Simulation summary

At the HSE06 level, CaF6Mg2 [P-31m] shows a calculated least direct gap of 9.64 eV.